Within r²SCAN+D3(BJ), InIBr2 (Cm, monoclinic) (remark: doubtful) is found to have a hole mass (harmonic mean over directions) of 1.282 m_e.
Within DFT-r2SCAN, BaBO3 (P1, triclinic) (pressure: 3 GPa) is found to have a lowest optical phonon at the zone centre (negative if imaginary) of 61.79 cm⁻¹, a mean electronic relative permittivity of 2.941 and a long-wavelength refractive index (mean over directions) of 1.715.
Al3NP2 (P3m1, trigonal) was studied in EV93, where its hole mass (harmonic mean over directions) equals 0.412 m_e.
Within DFT-r2SCAN, TaNi6Sn (P4/mmm, tetragonal) is found to have a lattice constant a of 3.665 Å, a lattice constant c of 7.313 Å, a density of 11.02 g/cm³ and a mean distance to the nearest neighbour of 2.555 Å.
Within WC, Na2BaS2 (I4/mmm, tetragonal) is found to have a lowest optical phonon at the zone centre (negative if imaginary) of 42.26 cm⁻¹.
Within DFT-HSE06, BaSr2S3 (Immm) is found to have a calculated smallest direct gap of 2.769 eV.
MoRuCoSi3 (Pmm2, orthorhombic) was studied in DFT-HSE06, where its calculated band gap equals 0.00 eV.
Within SG4, In2AlP2As (I-4m2, tetragonal) is found to have a bulk modulus of 70 GPa.
AgHg2InSe4 (I-42m, tetragonal) was studied in DFT-PBEsol, where its bulk modulus equals 53 GPa.
Ta2TiCo9 (P-3m1, trigonal) was studied in DFT (LDA), where its density of states within about 0.4 eV of the Fermi level equals 1.252 states/eV per atom.
I2BrF (C2/m, monoclinic) was studied in TPSS (remark: doubtful: it includes the strain energy of another functional's geometry), where its energy of mixing from IBr and IF in the Cmcm structure equals -14.38 meV/atom.
Within GFN1-xTB (tight binding), ordered In0.6Ga0.2Al0.2As (R3m, rhombohedral) is found to have a volume of 25.4 Å³ per atom.